We ran r2SCAN on an O atom (bonded to 2 In and 2 Ga; to 2 In and 1 Ga without the defect; 2.37 Å from the defect) at interstitial H (charge -1; as H on metal; nearest metals In at 1.8 Å, In at 1.9 Å, Ga at 2.8 Å, Ga at 3.0 Å and Ga at 3.7 Å) in amorphous ternary oxide containing indium and gallium in a mole ratio of 3 to 1 (remark: such values missed their lab check; a learned potential made the glass; usually not the lowest form at this charge) and found that its C_Q (e²qQ/h) of ¹⁷O is -1.41 MHz and its EFG asymmetry parameter η is 0.50.
When an O atom (bonded to 1 Ga and 2 Zn; to 2 Ga and 2 Zn without the defect; 2.00 Å from the defect) at an O vacancy holding one H (charge +1; as H on metal; the missing O was bonded to 1 In, 1 Ga and 2 Zn; nearest metals Ga at 2.0 Å, Zn at 2.2 Å, Zn at 2.4 Å, In at 3.0 Å and Ga at 3.1 Å) in amorphous InGaZnO4 (a-InGaZnO4) is calculated with LAK on r²SCAN geometries (remark: such values missed their lab check; a learned potential made the glass), the C_Q (e²qQ/h) of ¹⁷O is 4.87 MHz.
We ran r2SCAN on an O atom (bonded to 3 In and 1 Zn; 3.68 Å from the defect) (the lower in coupling of 2 such) at interstitial H (charge -1; as a hydroxyl; nearest metals Zn at 2.3 Å, In at 2.4 Å, In at 2.7 Å, In at 2.8 Å and In at 3.0 Å) in amorphous mixed oxide of indium, gallium and zinc in the atomic proportions 3:1:2 (remark: such values missed their lab check; a learned potential made the glass; metals trap two of the electrons, and in HSE06 such forms are almost never as stable as charge +1; includes a lasting rearrangement of the glass) and found that its C_Q (e²qQ/h) of ¹⁷O is -2.71 MHz and its EFG asymmetry parameter η is 0.80.
When an O atom (bonded to 1 In and 2 Ga; 3.06 Å from the defect) at interstitial H (charge -1; as H on metal; nearest metals In at 1.8 Å, Ga at 2.7 Å, In at 2.8 Å, Ga at 2.9 Å and Ga at 3.1 Å) in amorphous In-Ga oxide (In:Ga = 1:1) is calculated with LAK on r²SCAN geometries (remark: such values missed their lab check; a learned potential made the glass; usually not the lowest form at this charge), the C_Q (e²qQ/h) of ¹⁷O is 4.80 MHz.
When an O atom (bonded to 1 In, 1 Ga and 2 Zn at 1.88 to 2.18 Å) in amorphous mixed oxide of indium, gallium and zinc in the atomic proportions 1:3:2 (defect-free, quenched sample 5) is calculated with LAK on r²SCAN geometries (remark: such values missed their lab check; a learned potential made the glass), the C_Q (e²qQ/h) of ¹⁷O is 2.28 MHz.
We ran HSE06 on r²SCAN geometries on an O atom (bonded to 1 In, 1 Ga and 1 Zn; 3.82 Å from the defect) at interstitial H (charge -1; as H on metal; nearest metals Ga at 1.6 Å, In at 2.5 Å, Zn at 3.3 Å, Zn at 3.3 Å and In at 3.3 Å) in amorphous mixed oxide of indium, gallium and zinc in the atomic proportions 2:2:1 (remark: such values missed their lab check; a learned potential made the glass; usually not the lowest form at this charge) and found that its C_Q (e²qQ/h) of ¹⁷O is 4.66 MHz.
We ran HSE06 on r²SCAN geometries on an O atom (bonded to 3 In and 1 Ga; 3.33 Å from the defect) at an O vacancy (charge 0; the missing O was bonded to 2 In and 2 Zn; nearest metals In at 1.7 Å, In at 2.2 Å, Zn at 2.2 Å, Zn at 2.6 Å and In at 3.4 Å) in amorphous In-Ga-Zn oxide (In:Ga:Zn = 4:2:3) (remark: such values missed their lab check; a learned potential made the glass) and found that its C_Q (e²qQ/h) of ¹⁷O is 2.38 MHz.
When an O atom (bonded to 2 In and 2 Zn at 1.96 to 2.26 Å) in amorphous ternary oxide containing indium and zinc in a mole ratio of 1 to 1 (defect-free, quenched sample 1) is calculated with r²SCAN with semicore states (remark: such values missed their lab check; a learned potential made the glass; the sign means little, as η is near 1), the C_Q (e²qQ/h) of ¹⁷O is -0.96 MHz.
When an O atom (bonded to 4 In at 2.09 to 2.40 Å) in amorphous mixed oxide of indium, gallium and zinc in the atomic proportions 3:1:1 (defect-free, quenched sample 4) is calculated with r2SCAN (remark: such values missed their lab check; a learned potential made the glass), the C_Q (e²qQ/h) of ¹⁷O is 2.57 MHz and the EFG asymmetry parameter η is 0.78.
When an O atom (bonded to 1 In, 1 Ga and 1 Zn at 1.82 to 2.29 Å) in amorphous mixed oxide of indium, gallium and zinc in the atomic proportions 1:1:2 (defect-free, quenched sample 4) is calculated with r²SCAN with semicore states (remark: such values missed their lab check; a learned potential made the glass), the C_Q (e²qQ/h) of ¹⁷O is 5.45 MHz.
When an O atom (bonded to 1 Ga and 3 Zn; 2.67 Å from the defect) at an O vacancy holding one H (charge -1; as H on metal; the missing O was bonded to 1 Ga and 2 Zn; nearest metals Ga at 1.5 Å, Zn at 1.7 Å, Zn at 1.8 Å, Zn at 2.7 Å and Ga at 3.3 Å) in amorphous mixed oxide of indium, gallium and zinc in the atomic proportions 1:3:6 is calculated with r2SCAN (remark: such values missed their lab check; a learned potential made the glass; metals trap two of the electrons, and in HSE06 such forms are almost never as stable as charge +1), the C_Q (e²qQ/h) of ¹⁷O is 3.51 MHz and the EFG asymmetry parameter η is 0.61.
We ran LAK on r²SCAN geometries on an O atom (bonded to 3 In and 1 Zn; 3.10 Å from the defect) at interstitial H (charge -1; as H on metal; nearest metals In at 1.9 Å, In at 2.2 Å, In at 2.5 Å, In at 2.6 Å and Zn at 3.2 Å) in amorphous mixed oxide of indium, gallium and zinc in the atomic proportions 4:1:1 (remark: such values missed their lab check; a learned potential made the glass; usually not the lowest form at this charge; includes a lasting rearrangement of the glass; the sign means little, as η is near 1) and found that its C_Q (e²qQ/h) of ¹⁷O is 1.73 MHz.
When an O atom (bonded to 1 Ga and 3 Zn at 1.87 to 2.06 Å) in amorphous mixed oxide of indium, gallium and zinc in the atomic proportions 1:1:4 (defect-free, quenched sample 2) is calculated with r2SCAN (remark: such values missed their lab check; a learned potential made the glass), the C_Q (e²qQ/h) of ¹⁷O is -2.78 MHz and the EFG asymmetry parameter η is 0.50.
When an O atom (bonded to 1 In and 3 Zn; 3.03 Å from the defect) at interstitial H (charge -1; as a hydroxyl; nearest metals In at 2.3 Å, Zn at 2.4 Å, Zn at 2.5 Å, Zn at 2.5 Å and Zn at 2.6 Å) in amorphous ternary oxide containing indium and zinc in a mole ratio of 1 to 5 is calculated with LAK on r²SCAN geometries (remark: such values missed their lab check; a learned potential made the glass; metals trap two of the electrons, and in HSE06 such forms are almost never as stable as charge +1), the C_Q (e²qQ/h) of ¹⁷O is -1.46 MHz.
We ran r2SCAN on an O atom (bonded to 1 Ga and 2 Zn; 3.88 Å from the defect) at an O vacancy holding two H (charge +2; as one H on metal and a hydroxyl; the missing O was bonded to 2 Ga and 1 Zn; nearest metals Ga at 1.7 Å, Ga at 2.1 Å, Zn at 2.2 Å, Zn at 3.3 Å and Zn at 3.5 Å) in amorphous ternary oxide containing gallium and zinc in a mole ratio of 1 to 1 (remark: such values missed their lab check; a learned potential made the glass; the sign means little, as η is near 1) and found that its C_Q (e²qQ/h) of ¹⁷O is 4.00 MHz and its EFG asymmetry parameter η is 0.99.
When an O atom (bonded to 4 In; 3.42 Å from the defect) at an O vacancy holding one H (charge -1; as H on metal; the missing O was bonded to 3 In; nearest metals In at 1.9 Å, In at 2.0 Å, In at 2.4 Å, In at 2.7 Å and Zn at 4.0 Å) in amorphous ternary oxide containing indium and zinc in a mole ratio of 5 to 1 is calculated with r2SCAN (remark: such values missed their lab check; a learned potential made the glass; the structure isn't a minimum in HSE06; it may ionize in a larger cell; metals trap two of the electrons, and in HSE06 such forms are almost never as stable as charge +1), the C_Q (e²qQ/h) of ¹⁷O is 1.23 MHz and the EFG asymmetry parameter η is 0.89.
We ran r2SCAN on an O atom (bonded to 2 In, 1 Ga and 1 Zn; 2.94 Å from the defect) at an O vacancy holding one H (charge -1; as H on metal; the missing O was bonded to 1 In, 1 Ga and 2 Zn; nearest metals In at 1.9 Å, Ga at 1.9 Å, Zn at 2.4 Å, Zn at 2.4 Å and Zn at 3.4 Å) in amorphous mixed oxide of indium, gallium and zinc in the atomic proportions 2:1:3 (remark: such values missed their lab check; a learned potential made the glass; it may ionize in a larger cell; metals trap two of the electrons, and in HSE06 such forms are almost never as stable as charge +1) and found that its C_Q (e²qQ/h) of ¹⁷O is 2.57 MHz and its EFG asymmetry parameter η is 0.31.
When an O atom (neighbours Ga at 1.81 Å (which has 4 O), Ga at 1.97 Å (5 O), In at 2.10 Å (5 O); 2.43 Å from the defect) at interstitial H (charge -1; as H on metal; nearest metals Ga at 1.5 Å, Ga at 2.5 Å, In at 2.5 Å, Ga at 3.0 Å and Ga at 3.2 Å) in amorphous ternary oxide containing indium and gallium in a mole ratio of 1 to 5 is calculated with r2SCAN (remark: such values missed their lab check; a learned potential made the glass; usually not the lowest form at this charge; includes a lasting rearrangement of the glass; the sign means little, as η is near 1), the C_Q (e²qQ/h) of ¹⁷O is 4.75 MHz and the EFG asymmetry parameter η is 0.94.
When an O atom (bonded to 4 In; 3.84 Å from the defect) at interstitial H (charge -1; as a hydroxyl; nearest metals In at 2.6 Å, In at 2.6 Å, In at 2.8 Å, In at 2.9 Å and In at 3.0 Å) in amorphous mixed oxide of indium, gallium and zinc in the atomic proportions 10:1:1 is calculated with r2SCAN (remark: such values missed their lab check; a learned potential made the glass; it may ionize in a larger cell; metals trap two of the electrons, and in HSE06 such forms are almost never as stable as charge +1; includes a lasting rearrangement of the glass), the C_Q (e²qQ/h) of ¹⁷O is 3.19 MHz and the EFG asymmetry parameter η is 0.87.
We ran HSE06 on r²SCAN geometries on an O atom (bonded to 1 In, 1 Ga and 1 Zn; to 2 In and 1 Ga without the defect; 3.81 Å from the defect) at an O vacancy holding one H (charge -1; as H on metal; the missing O was bonded to 3 In and 1 Zn; nearest metals Zn at 1.8 Å, In at 2.2 Å, In at 2.7 Å, In at 2.8 Å and In at 3.4 Å) in amorphous mixed oxide of indium, gallium and zinc in the atomic proportions 2:1:1 (remark: such values missed their lab check; a learned potential made the glass; it may ionize in a larger cell; metals trap two of the electrons, and in HSE06 such forms are almost never as stable as charge +1; the sign means little, as η is near 1) and found that its C_Q (e²qQ/h) of ¹⁷O is -3.66 MHz.